DFT results

Task: estimate the AM05 result for monoclinic MgMoS4 (P2/c, No. 13).
Answer: density of states N(E) averaged over approximately E_F ± 0.4 eV 0.257 states/eV per atom